rev-vdW-DF2 predicts that a heterobilayer with MoSe2 on top of polar CuBiP2Se6 (commensurate 2×2 on 1×1 cell with the polar layer strained, its dipole moment away from MoSe2, contact on the side without Cu) (remark: not checked against measurements; sensitive to the choice of valence shells) has an interlayer binding energy per unit area of 17.53 meV Å⁻² and an interlayer spacing d (between the facing atomic planes) of 3.350 Å.

optB86b-vdW predicts that a bilayer of GaSe-type GaInS2 (S-In-Ga-S from the bottom) on GaSe-type GaInS2 (S-Ga-In-S from the bottom) sliding from AbbA BaaB to AbbA CbbC stacking (site letters run upward through the stack, cations lowercase and anions uppercase) (remark: not checked against measurements; this method probably binds layers somewhat too strongly) has an interlayer binding energy (in AbbA BaaB stacking) of 19.18 meV/Å², a sliding energy barrier per cell from AbbA BaaB stacking of 15.26 meV per unit cell, a sliding barrier per area (out of AbbA BaaB stacking) of 1.271 meV/Å² and an interlayer sliding barrier from the AbbA CbbC stacking of 13.68 meV per unit cell.

optB86b-vdW gives a bilayer of GaSe-type GaInS2 (S-In-Ga-S from the bottom) on PtSe2 sliding from AbC AccA to AbC BaaB stacking (stacking written from the bottom layer up, anion sites capitalized, lattice mismatch fully accommodated by strain) (remark: not checked against measurements; sensitive to the choice of valence shells) an interlayer binding energy (in AbC AccA stacking) of 20.74 meV/Å², a sliding barrier out of AbC AccA stacking of 19.18 meV per unit cell, a ΔE_slide/A out of AbC AccA stacking of 1.603 meV Å⁻², a ΔE_s per unit cell, starting from AbC BaaB stacking of 17.96 meV per unit cell and a critical interlayer shear stress to slide out of AbC AccA stacking of 381 MPa.

optB86b-vdW predicts that an antiparallel bilayer of GaSe-type AlSe sliding from AbbA BaaB to AbbA CbbC stacking (site letters run upward through the stack, cations lowercase and anions uppercase) (remark: not checked against measurements; sensitive to the choice of valence shells) has an interlayer binding energy (in AbbA CbbC stacking) of 18.78 meV/Å², an interlayer sliding barrier from the AbbA CbbC stacking of 12.74 meV per unit cell, a sliding barrier per area (out of AbbA CbbC stacking) of 1.046 meV/Å², a sliding energy barrier per cell from AbbA BaaB stacking of 12.67 meV per unit cell and a peak interlayer shear stress (out of AbbA CbbC stacking) of 249 MPa.